Computed values

We ran optPBE-vdW on Ge2TaV2 (No. 127) (uniaxial strain ε = +2% along [100]) and found that its electronic DOS in a window of about ±0.2 eV centered on the Fermi energy is 0.778 states/eV per atom, its energy difference ΔE with respect to the unstrained lattice is -2.458 meV per atom and its uniaxial stress (tension positive) is 0.475 GPa. When CdIn4La4Li3Mg4 (No. 215) is calculated with HSE06 hybrid DFT, the lowest zone-center optical phonon frequency (negative if imaginary) is 45.63 1/cm.